RPBE gives diffusion of the interstitial O along the coincidence interface of NiAl(110) with Ta-terminated WC-type TaN(0001) (13:20 surface unit cells, twist angle 16.1°, in-plane strain in TaN of 1.5% and -0.6%) (remark: the same calculation in r2SCAN missed its lab check; an idealized interface) a defect segregation energy with respect to bulk NiAl (negative = bound) of -2.24 eV.

r2SCAN predicts that diffusion of the pair of substitutional Ti and a vacancy on Ni sites along the Σ3 (112)[1-10] symmetric tilt grain boundary in CsCl-type NiAl (remark: not checked against measurements; may depend on the cell's width) has a defect segregation energy with respect to bulk NiAl (negative = bound) of -0.69 eV.